At the HSE06 ΔSCF on r2SCAN+rVV10 geometries level, a surface Ga atom (bonded to 4 N, and to Al of the adsorbate; 1.1 Å below the adsorbate-free surface's top heavy atom) beside reacted AlMe2Cl (split into CH3AlCl (on Ga and N) and CH3 (on Ga)) on bare GaN(10-10) (coverage 1.01 per nm²) (remark: its lab check passed, but had no case like this; other products may be lower) shows a core-level Ga 2p3/2 binding-energy shift (relative to the substrate's own line) of 0.25 eV.